Calculated properties

Q: What does HSE06 hybrid DFT give for Cs2MgI3Br [Immm] (remark: doubtful: it includes the strain energy of another functional's geometry)?
A: The mixing energy relative to Cs2MgBr4 and Cs2MgI4 in the I4/mmm structure is -3.600 meV atom⁻¹.